{"formula": "stannite Cu2FeSnS4", "case": "(100) face, 8.1 Å thick", "xc": "PBEsol+SOC", "remark": "not the ground state", "calculated electronic band gap [eV]": 0.00, "experiment": "bulk Cu2FeSnS4 (I-42m): band gap = 1.52 eV (powder, flower-like particles, microwave synthesis)"}
{"formula": "monoclinic Y5ZrSb6", "sg": "C2/m, #12", "case": "(010) face, 6.4 Å thick", "xc": "HSEsol", "calculated electronic band gap [eV]": 0.00}